First-principles data

Within r2SCAN meta-GGA, Ti2TaIn (space group P4/mmm) is found to have an interband ε2 (3 eV) of 14 and an interband ε2 (5 eV) of 12.

Within r2SCAN meta-GGA, Ca2La3Ir2 (space group C2/m) is found to have a field gradient Vzz (Ca) of 2.80 ×10²¹ V/m², a field gradient's asymmetry (Ca) of 0.49, a quadrupole coupling size (Ca) of 2.76 MHz and a highest NQR line (Ca) of 0.576 MHz.

Ti3NiPd3As4 (space group Pm) was studied in r2SCAN meta-GGA, where its volume equals 16.1 Å³ per atom.

RbCoTiTe3 (space group P2_1/m) was studied in r2SCAN+rVV10, where its electrons per atom (filled shells, Rb 4p) equals 6.0, its band centre from the valence band top (filled shells, Rb 4p) equals -12.12 eV, its electrons per atom (filled shells, Co 3d) equals 7.7, its band centre from the valence band top (filled shells, Co 3d) equals -2.48 eV, its electrons per atom (filled shells, Ti 3d) equals 2.8 and its band centre from the valence band top (filled shells, Ti 3d) equals -2.28 eV.

Y4ScTe5 (space group I4/m) was studied in r2SCAN+rVV10, where its energy of formation equals -1.49 eV per atom.

WC-type vanadium mononitride was studied in r2SCAN meta-GGA, where its elastic constant (C11) equals 671 GPa, its elastic constant (C12) equals 202 GPa, its elastic constant (C13) equals 132 GPa, its elastic constant (C33) equals 967 GPa and its elastic constant (C44) equals 284 GPa.

Within r2SCAN meta-GGA, PdAgAu4 (space group C2/m) is found to have a plasma frequency of 7.12 eV, a rms Fermi velocity of 11.3 ×10⁵ m/s, a resistivity times mean free path of 11.3 ×10⁻¹⁶ Ω m², a lowest plasma frequency of 6.68 eV, a highest plasma frequency of 7.44 eV and a resistivity times mean free path along best axis of 10.8 ×10⁻¹⁶ Ω m².

Y2RhAu3Ga4 (space group P-4m2) was studied in r2SCAN meta-GGA, where its mean Bader charge (Y) equals 1.81 e, its mean Bader charge (Rh) equals -0.70 e, its mean Bader charge (Au) equals -1.34 e and its mean Bader charge (Ga) equals 0.27 e.